Simulation summary

[DFT-PBEsol] BaPbTa2O6 [P4/mmm, no. 123]: heat of formation = -2.55 eV atom⁻¹
[DFT (LDA)] Fe3Pt4Cu [P4/mmm, no. 123] (remark: doubtful: it includes the strain energy of another functional's geometry): heat of formation = -0.15 eV atom⁻¹
[MACE-MPA-0 (machine-learned potential)] TiW8 [I4/mmm, no. 139]: heat of formation = -0.06 eV atom⁻¹
[DFT (r2SCAN)] Ba2Ag2TiSe4S [Cm, no. 8] (remark: doubtful: it includes the strain energy of another functional's geometry): heat of formation = -1.36 eV atom⁻¹
[PET-MAD-S 1.6+D3(BJ) (machine-learned potential)] ZnAl3AsSe4 [P1, no. 1]: heat of formation = -0.90 eV atom⁻¹
[DFT-PBEsol] Ga2B2P3Sb [R3m, no. 160]: heat of formation = -0.08 eV atom⁻¹
[rMS-RPBEl] CoNi2In [I-4m2, no. 119]: heat of formation = 0.08 eV atom⁻¹
[OFR2] LiRu2P [Cmcm, no. 63] (remark: doubtful: it includes the strain energy of another functional's geometry): heat of formation = -0.33 eV atom⁻¹
[DFT (LDA)] MoTi2C [Cmcm, no. 63] (remark: doubtful: it includes the strain energy of another functional's geometry): heat of formation = -0.33 eV atom⁻¹
[DFT (LDA)] CaHgGe [P63/mmc, no. 194]: heat of formation = -0.56 eV atom⁻¹
[DFT (r2SCAN)] Sc6Fe3Zn3BC2 [C2/m]: heat of formation = -0.33 eV atom⁻¹
[DFT (r2SCAN)] SrYF5 [P4/mmm, no. 123]: heat of formation = -4.37 eV atom⁻¹
[MACE-MPA-0 (machine-learned potential)] ordered Cd0.8Zn0.2O [R3m, no. 160]: heat of formation = -1.19 eV atom⁻¹
[DFT (r2SCAN)] Co2Ag2Cu3 [I4mm]: heat of formation = 0.23 eV atom⁻¹
[r2SCAN+D3(BJ)-ATM] Ga6AlPSb6 [Imm2, no. 44]: heat of formation = -0.25 eV atom⁻¹
[MACE-MPA-0 (machine-learned potential)] PbSi4O9 [C2, no. 5]: heat of formation = -2.66 eV atom⁻¹
[OFR2] Zr6RuSi2 [P-62m, no. 189]: heat of formation = -0.58 eV atom⁻¹
[RPA@r2SCAN] Ti2WAl [P4/mmm]: heat of formation = -0.24 eV atom⁻¹
[hybrid DFT (HSE06)] CoPTe [P213]: heat of formation = -0.29 eV atom⁻¹
[SCAN] BaSrAg2Sb2 [P-3m1] (remark: doubtful: it includes the strain energy of another functional's geometry): heat of formation = -0.88 eV atom⁻¹
[SevenNet-0 (machine-learned potential)] NbMn2Fe [P4/mmm, no. 123]: heat of formation = -0.03 eV atom⁻¹
[PET-OMat-S (machine-learned potential)] Mn5Fe4Pd [P4/mmm, no. 123]: heat of formation = 0.07 eV atom⁻¹
[PBEsol+SOC] WGaI6 [F-43m]: heat of formation = -0.23 eV atom⁻¹
[DFT-PBEsol] Ba2TiMoO6 [Fm-3m, no. 225]: heat of formation = -2.92 eV atom⁻¹